DFT results

BEEF-vdW predicts that FeCoNiB3 (Cm) has a density of states within about 0.4 eV of the Fermi level of 0.473 states/eV per atom, a spin polarisation near the Fermi level of -5.08 % and a largest spin moment on one atom of 1.094 μB. PBEsol+DMFT gives NbO-type MoN a largest lasting moment of a d shell in the paramagnet of 0.089 μB, a largest instantaneous moment of a d shell of 1.704 μB and a mass enhancement of the quasiparticles of 1.109. r²SCAN predicts that Te on the Bi site in rhombohedral In3Bi3Se8 (R-3m, rhombohedral) (1 in 6) has a lattice constant a of 8.487 Å, a lattice constant c of 20.44 Å, a mean distance from the doped site to its 6 nearest neighbours of 3.021 Å and a change in volume per atom of -0.413 %. PET-OMat-S (machine-learned potential) gives the (10-10) surface of MgSc4PtCu2 (R-3m) (5.4 Å film) a surface energy of 1.20 J/m². GGA-PBEsol gives a (100) slab of tetragonal RbK2PtO4 (I-4m2, tetragonal) (6.3 Å film) a work function of 3.95 eV. LDA gives As on the P site (site 3 of 3) in rhombohedral Ga4Al3P7 (R3, rhombohedral) (1 in 21) (remark: doubtful: it includes the strain energy of another functional's geometry) a substitution energy of 0.24 eV. GGA-PBEsol predicts that rhombohedral RbNaHg2Br6 (R-3, rhombohedral) (remark: doubtful) has a hole mass (harmonic mean over directions) of 1.603 m_e. r²SCAN gives Li substituting for Ga (9-fold site) in Nb5Ga4 (P63/mcm) (1 in 16) a substitution energy of 2.37 eV. r2SCAN+D3(BJ)-ATM gives a neutral O-site vacancy (site 3 of 3) in orthorhombic VAl4O7 (Cmcm, orthorhombic) (24-atom cell) a net spin moment of the cell of 6 μB and a largest spin moment on one atom of 2.433 μB. r²SCAN predicts that Ir on the Co site (site 4 of 5) in trigonal RuCo5 (P-3m1, trigonal) (3.33% Ir) has a density of states within about 0.4 eV of the Fermi level of 0.871 states/eV per atom, a spin polarisation near the Fermi level of -50.34 %, a net spin moment of the cell of 52.1 μB and a largest spin moment on one atom of 1.921 μB. HSE06 gives Nb on the vanadium site (site 1 of 2) in orthorhombic V3Cr5 (Cmmm, orthorhombic) (1 in 12) a substitution energy of 0.74 eV. BEEF-vdW predicts that CsCl-type LaIn (Pm-3m) has a density of states within about 0.4 eV of the Fermi level of 0.821 states/eV per atom.